Computed values

At the HSE06 on r²SCAN geometries level, slip by 1/6[11-2] on (111) in GaP [F-43m] (in the glide set, with 10×10²⁰ free electrons per cm³) (remark: not checked against measurements) shows an unstable stacking-fault energy, relaxed only along the normal of 1405 mJ/m² and a generalized stacking fault energy (GSFE) at the end of the slip path, relaxed only normal to the fault plane of 28.4 mJ/m².
According to RPBE on r²SCAN geometries, [001](110) slip in ruthenium monoaluminide [Pm-3m, no. 221] (under 3% compressive strain along the plane's normal, counting the work against that constant stress) (remark: not checked against measurements; the true top may lie between two points) has an unstable stacking fault energy γ_usf with in-plane relaxation also allowed of 1125 mJ/m².
According to r²SCAN, 1/2[1-10](111) slip in indium monoantimonide [F-43m, no. 216] (in the shuffle set, under 2% tensile biaxial strain in the plane) (remark: not checked against measurements) has an unstable stacking-fault energy, relaxed only along the normal of 769 mJ/m², a fractional slip displacement at the energy maximum, relaxed only along the plane normal of 0.5 and a peak restoring shear stress from the GSFE curve, normal-only relaxation of 5.53 GPa.
At the PBEsol on r²SCAN geometries level, 1/2[1-10](110) slip in tantalum(IV) carbide [Fm-3m, no. 225] (under 3% compressive strain along the plane's normal, counting the work against that constant stress) (remark: not checked against measurements) shows an unstable stacking-fault energy, relaxed only along the normal of 2702 mJ/m².
According to LDA on r²SCAN geometries, slip by 1/6[11-2] on (111) in Si [Fd-3m] (in the glide set, under 2% tensile biaxial strain in the plane) (remark: not checked against measurements) has an unstable stacking-fault energy, relaxed only along the normal of 1682 mJ/m² and a generalized stacking fault energy (GSFE) at the end of the slip path, relaxed only normal to the fault plane of 62.8 mJ/m².
At the PBEsol on r²SCAN geometries level, slip by [110] on (001) in CoSi [P213] (between atomic planes 1.28 Å apart) (remark: not checked against measurements) shows an unstable stacking-fault energy, relaxed only along the normal of 2913 mJ/m².
At the LDA on r²SCAN geometries level, 1/3[-1-123](11-22) slip in cadmium monosulfide [P6_3mc, no. 186] (between atomic planes 1.34 Å apart) (remark: not checked against measurements) shows an unstable stacking-fault energy, relaxed only along the normal of 1067 mJ/m².
According to PBEsol on r²SCAN geometries, slip by 1/2[1-11] on (110) in WSi2 [I4/mmm] (between atomic planes 2.27 Å apart) (remark: not checked against measurements) has an unstable stacking-fault energy, relaxed only along the normal of 2388 mJ/m².
According to HSE06 on r²SCAN geometries, 1/3[1-100](0001) slip in zinc monoxide [P6_3mc, no. 186] (in the glide set) (remark: not checked against measurements) has an unstable stacking-fault energy, relaxed only along the normal of 1020 mJ/m² and a generalized stacking fault energy (GSFE) at the end of the slip path, relaxed only normal to the fault plane of 82.3 mJ/m².
At the RPBE on r²SCAN geometries level, [100](011) slip in indium metal [I4/mmm, no. 139] (remark: not checked against measurements) shows an unstable stacking-fault energy, relaxed only along the normal of 58.6 mJ/m².
According to r²SCAN, 1/6[11-2](111) slip in scandium trialuminide [Pm-3m, no. 221] (between atomic planes 2.43 Å apart, under 3% tensile strain along the plane's normal, counting the work against that constant stress) (remark: not checked against measurements) has an unstable stacking-fault energy, relaxed only along the normal of 505 mJ/m², a fractional slip displacement at the energy maximum, relaxed only along the plane normal of 0.72, a peak restoring shear stress from the GSFE curve, normal-only relaxation of 6.73 GPa and a generalized stacking fault energy (GSFE) at the end of the slip path, relaxed only normal to the fault plane of 452 mJ/m².
According to RPBE on r²SCAN geometries, 1/3[-12-10](10-10) slip in titanium [P6_3/mmc, no. 194] (remark: not checked against measurements) has an unstable stacking-fault energy, relaxed only along the normal of 293 mJ/m².
According to LDA on r²SCAN geometries, slip by 1/2[1-10] on (111) in BN [F-43m] (in the shuffle set, with 10×10²⁰ free electrons per cm³) (remark: not checked against measurements) has an unstable stacking-fault energy, relaxed only along the normal of 6788 mJ/m².
According to r²SCAN, slip by 1/2[1-10] on (111) in InP [F-43m] (in the shuffle set, under 3% compressive strain along the plane's normal, counting the work against that constant stress) (remark: not checked against measurements) has an unstable stacking-fault energy, relaxed only along the normal of 1008 mJ/m², a fractional slip displacement at the energy maximum, relaxed only along the plane normal of 0.5 and a peak restoring shear stress from the GSFE curve, normal-only relaxation of 8.22 GPa.
At the PBEsol on r²SCAN geometries level, 1/2[1-10](111) slip in zirconium(IV) carbide [Fm-3m, no. 225] (remark: not checked against measurements) shows an unstable stacking-fault energy, relaxed only along the normal of 3444 mJ/m².
At the PBEsol on r²SCAN geometries level, [100](010) slip in titanium monosilicide [Pnma, no. 62] (between atomic planes 1.82 Å apart, axes b < c < a) (remark: not checked against measurements) shows an unstable stacking-fault energy, relaxed only along the normal of 2362 mJ/m².
At the r²SCAN level, [010](101) slip in dinickel silicide [Pnma, no. 62] (between atomic planes 0.77 Å apart, axes b < a < c) (remark: not checked against measurements) shows an unstable stacking fault energy γ_usf with in-plane relaxation also allowed of 717 mJ/m² and a fractional slip displacement at the energy maximum, with lateral as well as normal relaxation of 0.43.
At the LDA on r²SCAN geometries level, slip by 1/6[11-2] on (111) in ZnSe [F-43m] (in the glide set, with 10×10²⁰ free holes per cm³) (remark: not checked against measurements) shows an unstable stacking-fault energy, relaxed only along the normal of 730 mJ/m² and a generalized stacking fault energy (GSFE) at the end of the slip path, relaxed only normal to the fault plane of 24.1 mJ/m².
At the RPBE on r²SCAN geometries level, 1/2[1-10](110) slip in metallic silver [Fm-3m, no. 225] (remark: not checked against measurements) shows an unstable stacking-fault energy, relaxed only along the normal of 343 mJ/m².
According to PBEsol on r²SCAN geometries, slip by 1/2[1-11] on (110) in CuAl2 [I4/mcm] (between atomic planes 1.35 Å apart) (remark: not checked against measurements) has an unstable stacking-fault energy, relaxed only along the normal of 1152 mJ/m².
According to LDA on r²SCAN geometries, 1/6[11-2](111) slip in germanium [Fd-3m, no. 227] (in the glide set, with 2×10²⁰ free electrons per cm³) (remark: not checked against measurements) has an unstable stacking-fault energy, relaxed only along the normal of 1572 mJ/m² and a generalized stacking fault energy (GSFE) at the end of the slip path, relaxed only normal to the fault plane of 72.3 mJ/m².
At the RPBE on r²SCAN geometries level, slip by 1/6[-1-12] on (111) in HfN [Fm-3m] (remark: not checked against measurements) shows an unstable stacking-fault energy, relaxed only along the normal of 1313 mJ/m² and a generalized stacking fault energy (GSFE) at the end of the slip path, relaxed only normal to the fault plane of 876 mJ/m².
At the r²SCAN level, 1/3[2-1-10](0001) slip in carborundum [P6_3mc, no. 186] (in the shuffle set) (remark: not checked against measurements) shows an unstable stacking fault energy γ_usf with in-plane relaxation also allowed of 3973 mJ/m² and a fractional slip displacement at the energy maximum, with lateral as well as normal relaxation of 0.5.
According to HSE06 on r²SCAN geometries, slip by 1/2[1-10] on (111) in C [Fd-3m] (in the shuffle set) (remark: not checked against measurements) has an unstable stacking fault energy γ_usf with in-plane relaxation also allowed of 9768 mJ/m².
At the RPBE on r²SCAN geometries level, [100](010) slip in iridium monosilicide [Pnma, no. 62] (between atomic planes 1.63 Å apart, axes b < a < c) (remark: not checked against measurements) shows an unstable stacking-fault energy, relaxed only along the normal of 1504 mJ/m².
At the LDA on r²SCAN geometries level, 1/6[11-2](111) slip in aluminium [Fm-3m, no. 225] (beside an intrinsic fault, as in twinning) (remark: not checked against measurements) shows an unstable stacking energy measured from the perfect lattice, with relaxation only perpendicular to the slip plane of 225 mJ/m² and a generalized stacking fault energy (GSFE) at the end of the slip path, referenced to the perfect crystal, relaxed only normal to the fault plane of 124 mJ/m².
According to r²SCAN, 1/6[11-2](111) slip in Cu3Au [Pm-3m, no. 221] (between atomic planes 2.16 Å apart) (remark: not checked against measurements) has an unstable stacking-fault energy, relaxed only along the normal of 197 mJ/m², a fractional slip displacement at the energy maximum, relaxed only along the plane normal of 0.62, a peak restoring shear stress from the GSFE curve, normal-only relaxation of 3.28 GPa and a generalized stacking fault energy (GSFE) at the end of the slip path, relaxed only normal to the fault plane of 174 mJ/m².
At the LDA on r²SCAN geometries level, 1/3[1-100](0001) slip in beryllium monoxide [P6_3mc, no. 186] (in the glide set, under 3% tensile strain along the plane's normal, counting the work against that constant stress) (remark: not checked against measurements) shows an unstable stacking-fault energy, relaxed only along the normal of 1714 mJ/m² and a generalized stacking fault energy (GSFE) at the end of the slip path, relaxed only normal to the fault plane of 55.4 mJ/m².
At the RPBE on r²SCAN geometries level, slip by 1/3[-12-10] on (10-11) in Sc [P63/mmc] (remark: not checked against measurements) shows an unstable stacking fault energy γ_usf with in-plane relaxation also allowed of 494 mJ/m².
At the PBEsol on r²SCAN geometries level, 1/2[1-10](111) slip in aluminium antimonide [F-43m, no. 216] (in the shuffle set, with 10×10²⁰ free holes per cm³) (remark: not checked against measurements) shows an unstable stacking fault energy γ_usf with in-plane relaxation also allowed of 679 mJ/m².
At the RPBE on r²SCAN geometries level, [010](101) slip in platinum monogermanide [Pnma, no. 62] (between atomic planes 1.60 Å apart, axes b < a < c) (remark: not checked against measurements) shows an unstable stacking fault energy γ_usf with in-plane relaxation also allowed of 424 mJ/m².
According to PBEsol on r²SCAN geometries, 1/2[1-10](111) slip in boron monoarsenide [F-43m, no. 216] (in the shuffle set, with 2×10²⁰ free electrons per cm³) (remark: not checked against measurements) has an unstable stacking-fault energy, relaxed only along the normal of 2842 mJ/m².